Formula & Functional & Remark & Electron barrier height [eV] & Hole barrier height [eV] \\
\hline
NiGe on AlGaSb2(001) & r²SCAN with HSE06 band edges & this method failed a lab check: a barrier's change between two contacts on one III–V crystal; this method failed a lab check: a barrier's change between two nitrides or other such compounds on Si or Ge & 0.462 & 0.386 \\